Computed values

According to HSE06+D3(BJ), a two-dimensional crystal of HfSSe (space group C2/m) (3L) has a computed smallest direct gap of 1.505 eV and a hole mass (harmonic mean over directions) of 0.210 m_e.
At the optB88-vdW level, an Al substitutional on Pt in Sr₆RhPt (space group P3̄1c) (site fraction 1/4) shows a substitution energy of 2.35 eV.
According to PBEsol+DMFT, a two-dimensional crystal of V₂CdBr₆ (space group C2/m) (1 monolayer) (remark: not the ground state) has a largest lasting moment of a d shell in the paramagnet of 2.995 μB and a largest instantaneous moment of a d shell of 3.077 μB.
At the AM05 level, a Sb substitutional on Si in beta-Si₃N₄ (space group P6₃/m) (site fraction 1/12) (remark: doubtful) shows a net spin moment of the cell of 0.500 μB and a largest spin moment on one atom of 0.071 μB.
At the DFT (PBEsol) level, a Mn substitutional on Ni in Pd₃NiGa₄ (space group R3) (site fraction 1/4) shows a substitution energy of 0.82 eV.
According to hybrid DFT (HSE06), a neutral Pb vacancy (site 1 of 4) in Pb6CdSnS8 (space group P2/m) (32-atom cell, from the pure elements) (remark: doubtful: it includes the strain energy of another functional's geometry) has a formation energy of 1.08 eV.
According to hybrid DFT (HSE06), a Co substitutional on Ca in CaV₂O₅ (space group P2₁/m) (site fraction 1/4) has a computed widest gap near the Fermi level of 2.813 eV, a computed gap between filled and empty levels of 2.813 eV, a net spin moment of the cell of 3 μB and a largest spin moment on one atom of 2.676 μB.
According to DFT (PBEsol), a neutral missing La atom (site 1 of 2) in La₂ScZrAs₄ (space group P2/m) (32-atom supercell, referenced to the pure elements) has a formation energy of 4.60 eV.
At the r2SCAN-L level, MgHgO2 (space group C2/c) shows a computed band gap of 2.24 eV.
At the hybrid DFT (HSE06) level, TiTa₅W₆ (space group Immm) shows a density of states within about 0.4 eV of the Fermi level of 0.757 states/eV per atom.
According to SCAN+rVV10, the (101) AuAg₂S₂ surface (space group I4/mmm) (10.8-Å-thick slab) has a density of states within about 0.2 eV of the Fermi level of 0.280 states/eV per atom.
At the DFT (LDA) level, Sc₄IrCuAuIn (space group P2/m) shows a density of states within about 0.4 eV of the Fermi level of 0.672 states/eV per atom.
At the DFT (LDA) level, a neutral missing Ni atom (4-fold site) in La₂Ni₃Zn₅ (space group P4̄m2) (simulation box of 30 atoms) shows a density of states within about 0.4 eV of the Fermi level of 0.612 states/eV per atom.
According to PET-MAD-S 1.6 (machine-learned potential), BaPt4In6 (space group I-42m) has a volume of 23.0 Å³ per atom.
According to DFT (PBEsol), a neutral missing C atom (next to 3 Ti and 3 W) in Ti₂WTa₂C₅ (space group R3m) (simulation box of 40 atoms) has a density of states within about 0.4 eV of the Fermi level of 0.332 states/eV per atom.
According to PET-OMat-S (machine-learned potential), Ga4Al2PBi5 (space group R3) has a formation energy of 0.03 eV per atom.
At the DFT (r2SCAN) level, a neutral missing Cd atom (site 1 of 3) in Pb₄Cd₃SnSe₈ (space group Pm) (32-atom supercell, referenced to the pure elements) shows a formation energy of 1.32 eV.
According to MGGAC, MgZnSe₂ (space group Cmmm) has a mean electron effective mass of 0.23 electron masses.
At the MACE-MPA-0 (machine-learned potential) level, RhPt2Cu4Ni (space group I4/mmm) shows a formation energy of -0.03 eV per atom.
At the DFT (r2SCAN) level, Si substituting for N (site 2 of 2) in Mg3HfTi2N6 (space group C2/m) (1 in 18) shows a net spin moment of the cell of 1 μB and a largest spin moment on one atom of 0.295 μB.
According to MACE-MPA-0 (machine-learned potential), the (100) CaCuP₂ surface (space group Cmcm) (10.2-Å-thick slab) has a surface energy of 0.62 J/m².
At the rVV10 level, a Mn substitutional on Sn in 2H-SnS₂ (space group P3̄m1) (site fraction 1/9) shows a computed widest gap near the Fermi level of 0.425 eV and a computed gap between filled and empty levels of 0.425 eV. Experimentally, undoped SnS2 (CdI2 type, berndtite, P-3m1) has a band gap of 2.2 eV.
At the PET-MAD-S 1.6 (machine-learned potential) level, a neutral missing Te atom (site 1 of 5) in Sn₂Ge₅Se₂Te₅ (space group Cm) (42-atom supercell, referenced to the pure elements) shows a formation energy of 2.20 eV.
According to HISS, the (110) Co₃Al₂Si surface (space group P4/mmm) (7.9-Å-thick slab) has a computed band gap of 0.00 eV.